With scalar-relativistic r2SCAN, we obtain for a neutral S atom interacting with a neutral Rh atom in vacuum (for the lowest state found, signed by the polarity of the rhodium end) a dipole moment at a separation of 0.6 Å of 1.89 D, a dipole moment at a separation of 0.7 Å of 2.81 D, a dipole moment at a separation of 0.8 Å of 3.91 D, a dipole moment at a separation of 0.9 Å of -1.20 D, a dipole moment at a separation of 1 Å of -0.54 D and a dipole moment at a separation of 1.1 Å of 0.23 D. Calculations on one adsorbed Mo atom on an Ag(100) substrate with RPBE (remark: the same calculation in r2SCAN+rVV10 missed its lab check on metal adatoms) yield an energy of adsorption from the free atom (negative for stable adsorption) of -1.642 eV. With transition-state theory on r2SCAN+rVV10, we obtain for MoO2Cl2 adsorbed on a full inhibitor layer of aniline (bound by aniline → C6H6N* + ½ H2; 2.6 per nm²), less one molecule per cell, on clean Mo(110) (supercell area of 1.54 nm²) (remark: not checked against measurements; with estimated vibrations) an activation energy of non-dissociative desorption at 400 °C (Arrhenius) of 5.55 eV, a log10 of the frequency factor for molecular desorption in s⁻¹ at 400 °C of 18.2, a log10(k_des/s⁻¹) for molecular desorption at 250 °C of -35.3, a log10(k_des/s⁻¹) for molecular desorption at 400 °C of -23.4 and a log10(k_des/s⁻¹) for molecular desorption at 550 °C of -15.8. Calculations on t-phase Hf0.5Zr0.5O2 (space group P42/nmc) with 9.38 cation% Y and 9.38 cation% P (unstressed, disorder represented by a single Hf13Zr13Y3P3O64 quasirandom cell) with LDA (remark: not checked against measurements) yield a ⟨ε∞⟩ of 5.02. Calculations on ruthenium metal (P63/mmc) (pulled along [0001] under a steady isostatic pressure of 8 GPa, otherwise free to deform, stress and strain zeroed after pressurization) with r²SCAN yield a lateral strain ε_lat normal to the plane containing the load axis and [2-1-10] at 1% longitudinal tensile strain of -0.2 %, a lateral strain ε_lat normal to the plane containing the load axis and [2-1-10] at 2.5% longitudinal tensile strain of -0.6 %, a lateral strain ε_lat normal to the plane containing the load axis and [2-1-10] at 5% longitudinal tensile strain of -1.0 % and a lateral strain ε_lat normal to the plane containing the load axis and [2-1-10] at 7.5% longitudinal tensile strain of -1.4 %. Calculations on CHCHC* → CCHC* + H* on Ir(211) with r2SCAN+rVV10//rev-vdW-DF2 (remark: the same calculation in rev-vdW-DF2 missed its lab check) yield an activation energy from the adsorbed reactant of 1.23 eV. Calculations on an inhibitor layer of tris(dimethylamino)(methyl)silane (bound by SiMe(NMe2)3 + H* → SiC5H15N2* + C2H7N) on amorphous HfO2 with 6.7 OH per nm² (1.19 nm² cell) with rev-vdW-DF2//r2SCAN+rVV10 (remark: r2SCAN+rVV10 missed its lab check on layers' densities and losses; one patch of a glass that a learned potential made; this layer may not form) yield a full-layer coverage, until sites run out or further molecules gain over 0.5 eV less than the first of 1.7 molecules per nm². Calculations on gaseous GaH2(NMe3) (name: dihydrido(trimethylamine)gallium) with ωB97X-D3(BJ) yield a distance between the central Ga atom and a coordinating H atom of 1.598 angstrom, an interatomic distance d(Ga-N) of 2.156 angstrom, a hydrogen–gallium–hydrogen angle of 119 ° and a H–Ga–N angle of 97 °.